Relaxed structures from a DFT study of an O vacancy near the interface of SiO2 on Si0.75Ge0.25(001) strained to Si

They can include metastable forms and reference structures, such as a clean host or a free molecule. Learned potentials proposed many of the starting structures, and made any amorphous part.

A reaction's end (ClGe20H7O68Si113), relaxed in HSE06:
209
Lattice="10.8886 0 0 0 10.8886 0 0.5327 0.1803 30.2467" pbc="T T T"
O 2.904 8.2 0.224
O 8.407 2.727 0.294
Si 1.342 1.274 0.724
Si 4.447 4.119 0.693
Si 1.763 7.102 0.68
Si 9.244 9.108 0.735
Si 4.013 9.334 0.687
Si 7.319 1.591 0.795
Si 7.535 7.388 0.777
Si 9.537 3.758 0.918
Si 2.879 5.41 1.92
Si 2.866 0.034 2.006
Si 8.389 5.528 1.984
Si 0.16 8.203 1.998
Si 5.658 8.198 1.967
Si 5.736 2.768 2.085
Si 8.356 10.843 2.089
Si 0.103 2.552 2.24
Si 4.255 1.408 3.344
Si 4.269 6.782 3.294
Si 1.546 4.053 3.35
Si 7.051 4.161 3.412
Si 9.747 6.813 3.396
Si 1.516 9.554 3.377
Si 6.916 9.554 3.414
Si 9.645 1.249 3.559
Si 2.92 2.757 4.735
Si 2.914 8.169 4.67
Si 8.34 8.189 4.723
Si 8.345 2.752 4.789
Ge 0.174 5.401 4.771
Ge 5.583 5.445 4.767
Ge 5.55 10.906 4.788
Ge 0.159 10.803 4.875
Ge 1.565 6.831 6.134
Si 4.187 9.506 6.142
Ge 1.548 1.399 6.164
Ge 6.954 1.412 6.18
Si 4.223 4.082 6.171
Si 9.687 4.058 6.185
Ge 6.979 6.849 6.158
Si 9.635 9.469 6.214
Si 2.889 5.445 7.544
Si 8.326 5.426 7.522
Si 0.136 8.141 7.537
Si 5.561 8.199 7.527
Si 2.87 10.869 7.532
Si 8.309 10.885 7.547
Si 0.143 2.727 7.561
Si 5.567 2.753 7.553
Si 4.197 1.382 8.867
Si 9.646 1.374 8.909
Si 1.523 4.074 8.89
Si 6.962 4.084 8.891
Si 4.21 6.842 8.901
Si 9.661 6.787 8.881
Si 1.493 9.512 8.876
Si 6.924 9.539 8.889
Si 8.294 8.16 10.203
Si 2.885 2.739 10.253
Si 8.3 2.744 10.281
Ge 5.575 5.446 10.263
Ge 11.003 5.4 10.27
Si 2.844 8.197 10.269
Ge 5.527 10.906 10.265
Ge 11.001 10.857 10.272
Si 9.593 9.476 11.613
Ge 1.526 1.374 11.654
Ge 6.884 1.422 11.692
Si 4.207 4.09 11.657
Si 9.642 4.064 11.693
Ge 1.491 6.802 11.675
Ge 6.965 6.834 11.677
Si 4.149 9.568 11.666
Si 11.022 2.712 13.02
Si 2.888 5.427 13.045
Si 10.897 8.113 13.001
Si 5.526 8.225 12.97
Si 8.229 10.82 12.953
Si 5.515 2.81 13.114
Si 8.312 5.431 13.075
Si 2.835 10.903 13.109
Si 9.602 1.286 14.227
Si 4.223 6.885 14.346
Si 1.379 9.448 14.297
Si 1.519 4.055 14.377
Si 6.872 9.518 14.363
Si 4.149 1.459 14.487
Si 6.947 4.138 14.474
Si 9.594 6.804 14.487
Si 10.838 10.733 15.59
Si 8.364 2.66 15.651
Si 2.759 8.167 15.667
Ge 11.058 5.416 15.776
Ge 5.7 5.715 15.809
Si 8.172 8.185 15.798
Ge 5.596 10.976 15.755
Si 2.963 2.961 15.914
O 0.954 0.83 16.418
Si 3.93 9.748 16.888
Si 10.037 3.631 16.957
Si 7.276 1.17 17.074
Si 4.131 4.584 17.055
Si 1.757 6.586 17.107
Si 9.335 9.716 17.061
O 2.262 2.608 17.407
Si 0.75 2.013 17.497
Ge 6.788 7.166 17.482
O 2.954 5.593 17.608
H 3.017 10.684 17.592
O 8.318 10.902 17.594
O 6.73 2.012 18.349
O 4.92 3.962 18.332
H 9.537 4.039 18.281
O 0.995 7.174 18.416
O 9.922 8.951 18.387
Si 5.15 8.662 18.453
O 11.201 1.334 18.894
Si 6.205 3.35 19.082
O 7.414 4.442 19.172
O 9.464 6.421 19.168
Si 10.534 7.655 19.156
Si 7.883 6.008 19.327
O 4.127 7.809 19.415
O 5.836 9.813 19.417
Si 10.827 1.233 20.455
O 5.697 2.899 20.533
O 10.959 8.117 20.646
O 9.214 1.134 20.705
O 7.571 6.37 20.885
Si 4.215 7.56 21.005
Si 5.535 10.248 20.953
O 0.585 10.744 21.034
O 4.502 0.601 21.108
O 0.518 2.561 21.15
O 5.07 6.206 21.228
O 3.133 2.853 21.255
Si 4.585 2.188 21.457
Si 10.81 9.386 21.637
O 6.915 10.786 21.585
O 2.769 7.26 21.652
O 4.906 8.906 21.65
Si 8.476 0.186 21.809
O 9.223 9.65 21.79
O 1.527 4.877 21.943
Si 1.725 3.25 21.965
Si 6.469 6.024 22.037
O 6.693 4.543 22.674
Si 2.284 6.102 22.676
O 5.102 2.432 22.977
H 6.41 7.006 23.113
O 0.559 9.13 23.09
O 8.697 0.876 23.245
O 3.573 5.446 23.407
Cl 8.972 7.043 23.393
O 1.64 2.656 23.458
Si 6.098 3.462 23.732
O 1.432 6.814 23.851
H 2.031 3.147 24.184
Si 0.957 8.267 24.387
O 7.221 2.605 24.509
Si 8.1 1.263 24.681
O 5.307 4.272 24.889
Si 3.967 5.156 24.936
O 2.041 9.097 25.24
O 7.212 10.892 25.219
Si 9.166 7.434 25.371
O 10.661 8.011 25.47
O 2.745 4.279 25.553
O 9.335 1.583 25.674
O 4.182 6.551 25.693
O 8.944 5.983 26.038
O 8.192 8.551 25.999
O 5.631 8.785 25.974
Si 7 9.63 26.212
O 0.813 2.709 26.392
H 3.24 10.868 26.538
Si 4.698 7.68 26.723
Si 2.466 9.637 26.713
Si 10.205 2.255 26.85
Si 2.061 3.616 26.859
O 9.464 3.63 27.311
O 3.427 8.467 27.342
Si 9.067 5.194 27.441
O 3.157 2.692 27.594
O 5.321 4.213 27.703
O 1.194 9.963 27.679
O 6.962 10.244 27.711
O 1.622 4.818 27.827
O 5.546 6.883 27.857
O 10.383 1.126 28.004
O 5.395 1.499 28.018
O 7.655 5.29 28.188
Si 4.6 2.877 28.287
O 10.198 6.023 28.26
Si 6.079 5.464 28.419
Si 11.132 10.76 28.726
Si 6.19 0.297 28.771
Si 0.685 5.511 28.934
O 10.066 9.735 29.405
O 1.528 6.71 29.592
H 7.759 7.337 29.596
O 5.16 10.258 29.606
O 7.269 1.009 29.726
O 4.45 3.164 29.872
O 1.091 0.406 29.987
O 11.128 4.398 30.005
O 5.796 5.393 30.015
H 2.443 2.475 30.095
